Computed values

formula, symmetry, system, theory, result
WTiO₄, P2₁, "point defect V_O[0] (site 4 of 4), 24-atom cell, from the pure elements", DFT (PBEsol), formation energy 4.82 eV
LaZrGe, I4/mmm, "point defect V_Zr[0], 30-atom cell", r2SCAN meta-GGA, density of states within about 0.4 eV of the Fermi level 1.101 states/eV per atom
K3TcC4N4O2, P-1, -, r2SCAN-L, computed widest gap near the Fermi level 2.381 eV; computed gap between filled and empty levels 2.381 eV
ZrWMoS₆, Cm, "isolated sheet, 1 layer", DFT-LDA, ionization potential 6.39 eV
Ta2Ti3Nb4, Fmmm, -, r2SCAN meta-GGA, density 9.140 g/cm³; mean distance to the nearest neighbour 2.804 Å; lattice constant a 4.689 Å; lattice constant b 9.667 Å; lattice constant c 14.06 Å; mean distance from Ta to its 8 nearest neighbours 2.842 Å
VNi₆Ge₆(101̄1), P6/mmm, 7.5 Å film, DFT (PBEsol), work function 4.79 eV
CsNaPH(112̄0), P3m1, 10.2 Å film, HSE06 hybrid DFT, distance between the film's outermost nuclei 8.378 Å; shortest distance between two atoms 1.438 Å
Tl₃AsSe₃(112̄0), R3m, 4.9 Å film, r2SCAN meta-GGA, electron affinity 2.57 eV